Ca3Sc(BO3)3 [R-3] by r2SCAN meta-GGA => separation between the STH level and the top of the valence band 2.51 eV, hole self-trapping energy 1.088 eV